{"formula": "m-phase Hf0.5Zr0.5O2 (P21/c) with a titanium content of 6.25% of all cations", "case": "Hf15Zr15Ti2O64 SQS supercell, one configuration, matched to the polar phase's (001) plane at 0% biaxial strain, own lowest-energy orientation", "xc": "r2SCAN+rVV10", "average Born effective charge of Ti [e]": 5.12, "average Born effective charge of Hf [e]": 5.21, "average Born effective charge of Zr [e]": 5.28, "average Born effective charge of O [e]": -2.62}
{"formula": "m-phase HfO2 (P21/c) with a titanium content of 6.25% of all cations", "case": "Hf30Ti2O64 SQS supercell, one configuration, matched to the polar phase's (111) plane at -3% biaxial strain, own lowest-energy orientation", "xc": "r2SCAN+rVV10", "remark": "the monoclinic phase is strongly distorted", "average Born effective charge of Ti [e]": 5.21, "average Born effective charge of Hf [e]": 5.17, "average Born effective charge of O [e]": -2.59}
{"formula": "tetragonal (P42/nmc) HfO2 doped with 12.5 at.% Ti (cation basis)", "case": "Hf28Ti4O64 SQS supercell, one configuration, matched to the polar phase's (111) plane at -2% biaxial strain, own lowest-energy orientation", "xc": "r2SCAN+rVV10", "remark": "the tetragonal cell is distorted, and is tetragonal only on average; the atoms moved further after the cell was relaxed, which leaves some stress", "average Born effective charge of Ti [e]": 5.26, "average Born effective charge of Hf [e]": 5.25, "average Born effective charge of O [e]": -2.62}
{"formula": "polar orthorhombic ZrO2 with Ti substituting for 6.25% of the cations", "case": "(001) film, εxx = εyy = -2%, single SQS cell (Zr30Ti2O64)", "xc": "r2SCAN+rVV10", "average Born effective charge of Ti [e]": 5.26, "average Born effective charge of Zr [e]": 5.40, "average Born effective charge of O [e]": -2.70}
{"formula": "tetragonal (P42/nmc) ZrO2 doped with 12.5 at.% Ti (cation basis)", "case": "Zr28Ti4O64 SQS supercell, one configuration, matched to the polar phase's (111) plane at 0% biaxial strain, own lowest-energy orientation", "xc": "r2SCAN+rVV10", "remark": "the tetragonal cell is distorted, and is tetragonal only on average", "average Born effective charge of Ti [e]": 5.30, "average Born effective charge of Zr [e]": 5.47, "average Born effective charge of O [e]": -2.72}
{"formula": "m-phase HfO2 (P21/c) with a titanium content of 18.8% of all cations", "case": "unstressed, disorder represented by a single Hf26Ti6O64 quasirandom cell", "xc": "r2SCAN+rVV10", "average Born effective charge of Ti [e]": 5.07, "average Born effective charge of Hf [e]": 5.22, "average Born effective charge of O [e]": -2.59}